First-principles data

compound	space group	system	functional	remark	ΔE_sub [eV]
Fe2CoSn3	Cmmm	Pt substituting for Co, 1 in 6	GGA-PBEsol	-	-0.4
As₂Bi₃La₆Sb	P1̄, No. 2	P_Bi (site 2 of 2), 1/9 substitution	r²SCAN	-	-0.7
OScZr₃	Pm3̄m, No. 221	Ti_Sc, 1/8 substitution	r2SCAN+SOC	-	-0.1
Heusler Rh2CuSn	Fm-3m	Pt substituting for Rh, 1 in 16	SG4	doubtful: it includes the strain energy of another functional's geometry	-0.1
Mg3Pd4Al2	P-3m1	Cd substituting for Pd (8-fold site), 1 in 16	GGA-PBEsol	doubtful	1.8
FeNi₃	P6₃/mmc, No. 194	Ru_Fe, 1/6 substitution	r²SCAN	-	0.8
Au5Ag	P4/mmm	Pt substituting for Ag, 1 in 4	HSE	-	0.1
AgAlHfPd	F4̄3m, No. 216	Ge_Al, 1/8 substitution	r2SCAN+SOC	doubtful: it includes the strain energy of another functional's geometry	0.8
PtTe₄Y₅	Fmmm, No. 69	Sc_Y (next to 6 Te), 1/15 substitution	r²SCAN	-	0.6
Nb3Cr3C	Fd-3m	Ta substituting for Nb, 1 in 12	r²SCAN	-	-0.2
Ni₃B (trinickel boride)	P1, No. 1	Co_Ni (next to 3 B and 10 Ni), 1/24 substitution	HSE	doubtful: it includes the strain energy of another functional's geometry	-1.7
ZrSi₂ (zirconium disilicide)	C2/c, No. 15	Sn_Zr, 1/10 substitution	GGA-PBEsol	-	5.0
zircon-type lutetium orthovanadate	I4₁/amd, No. 141	Pd_V, 1/6 substitution	GGA-PBEsol	-	10.6
rhombohedral bismuth ferrite	R3c, No. 161	Hf_Bi, 1/6 substitution	rSCAN	doubtful: it includes the strain energy of another functional's geometry	-5.8
CuHfInSe₃	Cmcm, No. 63	Zn_In, 1/6 substitution	r2SCAN+rVV10	doubtful: it includes the strain energy of another functional's geometry	1.3
La8GeSe7	I4/mmm	S substituting for Se (site 2 of 2), 1 in 14	r²SCAN	-	-0.3
two-layer pseudowollastonite (calcium metasilicate)	-	Fe_Si (site 1 of 2), 1/6 substitution	TM	doubtful: it includes the strain energy of another functional's geometry	6.1
CuRuTa	I4mm, No. 107	Pt_Ru, 1/9 substitution	HSE	doubtful: it includes the strain energy of another functional's geometry	-0.2
AsS₂SiY₄	P2/m, No. 10	Ge_Si, 1/4 substitution	HSE	-	-0.3
Ag6InSb	P-6m2	Mg substituting for Ag (site 1 of 2), 1 in 18	r²SCAN	doubtful	-0.4
Mg₃S₈Zn₅	P3m1, No. 156	N_S (site 5 of 8), 1/24 substitution	r2SCAN+D3(BJ)	doubtful: it includes the strain energy of another functional's geometry	3.7
AsCdPSn	P1, No. 1	Bi_P, 1/10 substitution	rev-vdW-DF2	doubtful: it includes the strain energy of another functional's geometry	0.6
AlCoMn₂	F4̄3m, No. 216	Ga_Co, 1/8 substitution	r2SCAN+rVV10	doubtful: the run may have ended in a false, metastable or unconverged electronic or spin state	0.6
KLaNaNbO₅	P4/nmm, No. 129	Sn_Nb, 1/4 substitution	r2SCAN+D3(BJ)-ATM	-	7.2